Simulation summary

| Compound | Symmetry | System | Theory | Remark | Result |
|---|---|---|---|---|---|
| ordered Ba₀.₅Ca₀.₅TiO₃ | No. 38 | - | DFT-HSE06 | - | net magnetization 0.00 μB per atom |
| ordered HgTe₀.₇₅S₀.₂₅ | No. 31 | - | r²SCAN+rVV10 | - | net magnetization 0.00 μB per atom |
| ScHf₂Sn(010) | No. 63 | - | DFT-r2SCAN | - | workfunction 3.74 eV |
| Rb₂Li₂GeO₄ | No. 2 | - | r²SCAN, quasi-harmonic to first order | - | average linear CTE at 300 K (r2SCAN) 24.3 10⁻⁶/K; Grüneisen γ (300 K, r²SCAN) 1.49; r2SCAN thermal pressure coefficient at 300 K 3.21 MPa/K |
| Zn₃Sb₂O₈ | No. 14 | - | r²SCAN+rVV10 | - | shear modulus G 32 GPa; modulus of elasticity in tension 86 GPa |
| ScVO₂(SeO₃)₂ | No. 14 | - | AMSET without the carriers' screening of phonons (r²SCAN's bands fitted to HSE06's, with spin-orbit coupling) | - | n-type Seebeck coefficient S (10¹⁹ cm⁻³, 900 K, AMSET) -582 μV K⁻¹; Fröhlich scattering rate for electrons in the pristine material at 900 K 414.4 per ps; relative contribution of polar optical phonons to electron scattering in the pure crystal at 900 K 60 % |
| CdI2-type hafnium(IV) sulfide | - | - | derived from AMSET without the carriers' screening of phonons (r²SCAN's bands fitted to HSE06's, with spin-orbit coupling), and from the phonons' Boltzmann equation (r²SCAN+rVV10) | - | ZT_max (p-type, T = 600 K, κ_ph scaled from 300 K) 0.050 |
| PdGa₂ | No. 225 | - | DFT-r2SCAN | - | incompressibility 111 GPa |
| K₄BeP₂ | No. 166 | - | r²SCAN+rVV10 | - | incompressibility 20 GPa |
| Sc2In2Se | R-3m | wavelength: 633, thickness: 10 | DFT-PBEsol | - | redness minus yellowness (a* − b*) 3.0 |
| WTeS | No. 164 | - | AMSET without the carriers' screening of phonons (r²SCAN's bands fitted to HSE06's, with spin-orbit coupling) | - | electron mobility at 900 K (AMSET) 39 cm2/V·s; peak n-type thermoelectric power factor S²σ at 900 K from AMSET 72.5 μW/(cm K²); n-type Seebeck coefficient S (10¹⁹ cm⁻³, 900 K, AMSET) -442 μV K⁻¹; ZT at optimal n-type doping (T = 900 K, assumed κ_L) 2.68; electron mobility μ_e at 900 K along the second-highest-mobility axis (AMSET) 45 cm2/V·s; Fröhlich scattering rate for electrons in the pristine material at 900 K 22.7 per ps |
| indium antimony telluride (In₃SbTe₂) | No. 139 | spin-orbit: if heavy | Eliashberg theory (on r²SCAN's linear response, with PBEsol's spin-orbit correction) | - | T_c from the isotropic Eliashberg equations using r2SCAN with any SOC correction applied 0.5 K; T_c (anisotropic Eliashberg, r2SCAN, any SOC correction included) 0.5 K; EPC constant λ 0.47; logarithmic average phonon frequency ω_log in r2SCAN, including any spin-orbit correction 9.5 meV; electronic heat capacity coefficient calculated with r2SCAN, after any correction for spin-orbit interaction 5.87 mJ/(mol K²); clean-limit London penetration depth (r2SCAN, with any spin-orbit correction) 42 nm |
| ScB₃O₆ | No. 5 | - | r²SCANh | - | electronic dielectric constant 2.67; minimum optical phonon frequency at q = 0 155 cm⁻¹; highest phonon frequency at Γ with the non-analytical term correction 1601 cm⁻¹ |
| strontium tetraborate (SrB₄O₇) | No. 31 | (010) face | DFT-r2SCAN | - | surface energy γ 0.91 J m-2 |
| CuAl₂S₄ | No. 227 | - | DFT-r2SCAN | the magnetic order is undecided | site magnetic moment (max.) 0.15 μB; magnetisation μ_0M 0.00 T; magnitude of the spin polarization at the Fermi level 0.00 %; energy by which FM order is favored over the best competing order -1 meV per magnetic atom |
| Al2Si2O7 | C2/c | - | DFT-r2SCAN | - | incompressibility 146 GPa |